Calculated properties

Calculations on a Ga atom (neighbours O at 1.89, 1.90 and 1.93 Å; nearest metal Ga at 2.99 Å; 2.29 Å from the defect) with the most spin in its sphere at an O vacancy holding one H (charge 0; as H on metal; the missing O was bonded to 4 Ga; nearest metals Ga at 1.7 Å, Ga at 2.2 Å, Ga at 2.2 Å, Ga at 2.3 Å and Ga at 3.4 Å) in Ga$_{2}$O$_{3}$ (amorphous) with HSE06 on r²SCAN geometries (remark: not checked against measurements; a learned potential made the glass; this method's Ga and In couplings were 30 to 70% too small in two measured radicals; the isotropic part lacks core polarization; this form is never the stable one in HSE06) yield an A$_{iso}$(⁶⁹Ga) of 5016 MHz, a smallest-magnitude principal value of the ⁶⁹Ga hyperfine tensor of 4944 MHz, a ⁶⁹Ga HFC tensor principal value of intermediate magnitude of 4947 MHz and a ⁶⁹Ga HFC tensor principal value of greatest magnitude of 5159 MHz.